Computed values

When a Ga atom (bonded to 4 O at 1.82 to 1.87 Å) in amorphous InGaZnO4 cooled from the melt at 3 K/ps (pristine structure from quench run 8) is calculated with r2SCAN (remark: such values missed their lab check; a learned potential made the glass; the sign means little, as η is near 1), the ⁷¹Ga C_Q is -13.6 MHz and the quadrupole asymmetry parameter η is 0.93.

We ran ωB97M(2) with measured sublimation enthalpies and rev-vdW-DF2's formation energy of the solid on the reaction 7 AlH3(N(CH3)3)(g) + TiBr4(g) → Al3Ti(s) + 4 AlH2Br(g) + 7 N(CH3)3(g) + 13/2 H2(g) (remark: the same calculation in ωB97M-V missed its lab check) and found that its reaction enthalpy ΔH at T = 298 K is 2.77 eV.

We ran LDA on In- and Ta-codoped o-HfO2 (Pca2₁), In at 12.5% and Ta at 12.5% of the cation sublattice (no applied stress, Hf24In4Ta4O64 quasirandom supercell (one configuration), homogeneous reversal via polar-spacer layer interchange) (remark: the same calculation in r2SCAN+rVV10 missed its lab check; real films switch at far lower fields) and found that its intrinsic Ec from the steepest slope of the path (forward) is 16.1 MV/cm and its ideal coercive field from the steepest point of the switching energy profile, backward is 15.7 MV/cm.

When the RuF3⁺ + O + 2e⁻ channel in electron ionization of gaseous RuOF3 is calculated with B2GP-PLYP-D3(BJ)//ωB97X-D3(BJ) (remark: not checked against measurements; a ground state's spin is unsure), the thermodynamic energy threshold E_thr at 0 K is 14.85 eV.

We ran LC-ωPBE-D3(BJ)/SMD//B3LYP-D4 on Si–H bond scission by HF2⁻(aq) in the SiGe model cluster Si(GeH3)(SiH3)(OH)–H (3 added explicit waters, c(etchant) = 1 mol/L, along the associative path) (remark: this method missed its lab check) and found that its ΔG of the reactant complex vs. separated reactants (25 °C) is 21.3 kJ/mol, its relative Gibbs energy of TS1 (Si-F formation, 25 °C, separated reactants taken as zero) is 55.7 kJ/mol, its free energy of the adduct intermediate relative to the isolated reactants at 25 °C is 39.2 kJ/mol, its free energy of the second transition state (Si–H bond breaking and hydrogen transfer) with respect to the isolated reactants at 25 °C is 61.0 kJ/mol and its Gibbs free energy of the product complex relative to the separated reactants at 25 °C is -57.1 kJ/mol.

We ran r²SCAN molecular dynamics on one impact of a neutral 15 eV Ar atom on Cu(111) without adsorbates (incident perpendicular to a 0 K slab, targeted 0.1 Å from the uppermost Cu atom, undeflected path passing 0.10 Å from a top Cu atom and 1.36 Å from one 2.1 Å below the top) (remark: not checked against measurements; one trajectory, not a mean) and found that its final count N_broken of broken slab bonds is 0.00.

When a free-standing (101) slab of polar orthorhombic (Pca21) Hf0.5Zr0.5O2 with 8 cation layers (c-axis polarization, plane-by-plane Hf/Zr alternation, top and bottom each with 1 NH in place of O per 37 Å² cell) is calculated with r²SCAN on r²SCAN+rVV10 geometries (remark: not checked against measurements; sensitive to the arrangement of H), the vacuum level difference between the polar faces (positive minus negative) is -1.61 eV.

We ran r²SCAN+rVV10 on Hf0.5Zr0.5O2 (Pca2₁) (polar-phase (001) in-plane lattice, ε∥ = +2%, this phase in its lowest-energy epitaxial orientation, single quasirandom Hf16Zr16O64 supercell) (remark: not checked against measurements) and found that its pseudocubic lattice parameter, shortest axis is 4.980 Å, its intermediate-length cell edge in the pseudocubic setting is 5.141 Å and its longest edge of the pseudocubic cell is 5.355 Å.